Calculated properties

crystal	symmetry	case	method	remark	result	lab value
orthorhombic ZrSi₂	Fddd	-	PBE	-	density of states N(E) averaged over approximately EF ± 0.2 eV 0.334 states/eV per atom; Voigt–Reuss–Hill shear modulus 98.44 GPa; E_VRH 236.2 GPa; energy relative to the Cmcm phase 98.39 meV atom⁻¹; isotropic Poisson ratio (VRH) 0.200; longitudinal sound velocity vl (polycrystalline) 7.317 km/s	ZrSi2 (Cmcm): Young's modulus 268 GPa (293 K), Poisson's ratio 0.22
tetragonal CoCuAl₂	P4/mmm	-1.5% uniaxial strain along [100]	PBE	-	density of states N(E) averaged over approximately EF ± 0.2 eV 0.375 states/eV per atom; average electron speed at the Fermi level 5.743 10⁵ m/s; electron spin polarization in an energy window around EF 3.61 %; maximum spin magnetic moment on a single atom 0.499 μ_B; E(ε) − E(0) 1.283 meV atom⁻¹; uniaxial stress (+ tensile, − compressive) -1.883 GPa	-
rhombohedral AlB₄N₄P	R3m	-	PBE	-	density of states N(E) averaged over approximately EF ± 0.2 eV 0.047 states/eV per atom	-
monoclinic TaNbAsP	Cm	-2.25% biaxial strain in the (010) plane	LDA	-	density of states N(E) averaged over approximately EF ± 0.2 eV 0.153 states/eV per atom	-
monoclinic Co₃Al₄	C2/m	-	LDA	-	density of states N(E) averaged over approximately EF ± 0.2 eV 0.574 states/eV per atom	-
ZnO	P42/mmc	-	PBEsol	doubtful	density of states N(E) averaged over approximately EF ± 0.2 eV 0.042 states/eV per atom	-
Pb2CuO2Cl2	I4/mmm	on the lattice of Ca2CuO2Cl2	LDA+U	-	density of states N(E) averaged over approximately EF ± 0.2 eV 0.122 states/eV per atom	-
SnSeTe	-	sheet	PBEsol	-	density of states N(E) averaged over approximately EF ± 0.2 eV 0.403 states/eV per atom	-
cuprostibite (Cu₂Sb)	-	-1.5% biaxial strain in the (001) plane	LDA	-	density of states N(E) averaged over approximately EF ± 0.2 eV 0.281 states/eV per atom; E(ε) − E(0) 3.676 meV atom⁻¹; mean in-plane stress σ∥ (positive = tensile) -2.641 GPa	-
alpha-Fe	-	-	PBE	-	density of states N(E) averaged over approximately EF ± 0.2 eV 0.966 states/eV per atom; average electron speed at the Fermi level 3.966 10⁵ m/s; electron spin polarization in an energy window around EF 45.80 %; Voigt–Reuss–Hill shear modulus 82.78 GPa; E_VRH 217.1 GPa; C11 277.9 GPa	shear modulus 80 GPa (α, 298 K), Young's modulus 207 GPa (α, bcc, 298 K), C11 237 GPa (α, bcc, single crystal, 298 K)
orthorhombic Ti₂SiGe	Pmmm	-	MS2	-	density of states N(E) averaged over approximately EF ± 0.2 eV 0.523 states/eV per atom	-
cubic TiPt	Pm3̄m	on the lattice of HfPt	PBEsol	-	density of states N(E) averaged over approximately EF ± 0.2 eV 1.568 states/eV per atom; average electron speed at the Fermi level 3.534 10⁵ m/s	-